Computed values

Calculations on CsCoTi2O6 (P-31m) with r²SCAN yield a formation energy of -2.62 eV atom⁻¹.
With HSE, we obtain for Ga3SbSe2Br2 (Imm2) a formation energy of -0.67 eV atom⁻¹.
With r²SCAN, we obtain for ZnBe4Se5 (Imm2) a formation energy of -0.91 eV atom⁻¹.
Calculations on Cu5Al4Si (C2/m) with r²SCAN yield a formation energy of -0.12 eV atom⁻¹.
Calculations on Ba2(NO2)(OH)3 (Amm2) with HSE06+D3 yield a formation energy of -1.69 eV atom⁻¹.
With r²SCAN, we obtain for MgV2O5(SO4) (P4/nmm) a formation energy of -2.25 eV atom⁻¹.
Calculations on CdSi(BO3)2 (R-3) with r²SCAN yield a formation energy of -2.44 eV atom⁻¹.
With r²SCAN, we obtain for Li2PtP2 (P2_1/c) a formation energy of -0.86 eV atom⁻¹.
Calculations on La4O5Se (P-3m1) with r²SCAN yield a formation energy of -3.53 eV atom⁻¹.
Calculations on BaBiN (Pmmn) with r²SCAN+rVV10 yield a formation energy of -0.45 eV atom⁻¹.
With GGA-PBEsol, we obtain for TcOsAl2 (P4/nmm) a formation energy of -0.41 eV atom⁻¹.
With r²SCAN+rVV10, we obtain for RbBiCr2O8 (C2/m) a formation energy of -1.85 eV atom⁻¹.
Calculations on Sc3Fe3SiAs2 (P-62m) with r²SCAN yield a formation energy of -0.82 eV atom⁻¹.
With r²SCAN+rVV10, we obtain for Li5Ni3N3 (P-62m) a formation energy of -0.41 eV atom⁻¹.
With r²SCAN, we obtain for SrTiN2 (I-42d) a formation energy of -1.50 eV atom⁻¹.
With r²SCAN, we obtain for NaSmMnO4 (I4mm) a formation energy of -2.65 eV atom⁻¹.